DFT results

crystal & space group & case & method & total magnetic moment per atom [μB per atom] \\
\hline
(110)-oriented Cu$_{3}$Ni$_{2}$Co surface & No. 47 & 8.2 Å film & GGA-PBEsol & 0.5 \\